Computed values

## tetragonal RhCaN (P4_2/mmc)
DFT-HSE06 results
cell volume per atom: 16.3 Å3/atom

## HfZrTi2As2 (I4mm)
DFT-HSE06 results
bulk elastic modulus: 151 GPa

## orthorhombic PtNa2S2 (Cmc2_1)
DFT-r2SCAN results
ε(0): 10.5

## RuPt5 (Cmmm)
DFT-HSE06 results
remark: without LO-TO splitting
highest-frequency Γ mode without LO–TO splitting: 198 cm-1